Computed values

SrVAs2 (P21/c)
functional: DFT (r2SCAN)
remark: doubtful: the gap is so narrow that the bands may be crossed or inverted
calculated band gap: 0.03 eV

MgCd3S2Se2 (P3m1, trigonal)
functional: PBE0
calculated band gap: 2.57 eV